First-principles data

ordered Zr<sub>0.5</sub>Ti<sub>1.5</sub>PbO<sub>2</sub> (Amm2) was studied in PBEsol, where its net magnetic moment equals 0.1 μB per atom. Fe<sub>3</sub>SnAl<sub>2</sub> (P4/mmm) (fixed Fe<sub>3</sub>GaAl<sub>2</sub> cell) was studied in PBEsol+SOC, where its net magnetic moment equals 0.2 μB per atom. Hf<sub>4</sub>CoAg (P4/mmm) was studied in PBEsol, where its net magnetic moment equals 0.1 μB per atom. MnPd<sub>2</sub>PtO<sub>6</sub> (Cmmm) (under biaxial strain of -0.75% in the (001) plane) was studied in PBEsol+SOC, where its net magnetic moment equals 0.4 μB per atom. Co8B3C (P422) was studied in HISS (remark: doubtful: the cell isn't fully relaxed), where its net magnetic moment equals 1.1 μB per atom. CaFeS<sub>2</sub>O<sub>8</sub> (C2/m) was studied in AM05+U+SOC, where its net magnetic moment equals 0.3 μB per atom. Mn<sub>3</sub>V<sub>2</sub>O<sub>8</sub> (P-1) (fixed Zn<sub>3</sub>V<sub>2</sub>O<sub>8</sub> cell) was studied in vdW-DF-cx, where its net magnetic moment equals 1.2 μB per atom. CdI2-type VI2 (P-3m1) was studied in r2SCAN+rVV10, where its net magnetic moment equals 1.0 μB per atom. Within PBEsol, Mg<sub>2</sub>LaScMn<sub>4</sub>Al<sub>2</sub> (C222) is found to have a net magnetic moment of 0.4 μB per atom. Hf<sub>2</sub>VSSe<sub>5</sub> (P3m1) (fixed Hf<sub>2</sub>SnSSe<sub>5</sub> cell) was studied in rVV10, where its net magnetic moment equals 0.1 μB per atom. Tl<sub>4</sub>IrO<sub>4</sub> (C2/m) was studied in vdW-DF-C09, where its net magnetic moment equals 0.3 μB per atom. BaRhCoSb2 (I-4m2) was studied in PBEsol, where its net magnetic moment equals 0.3 μB per atom.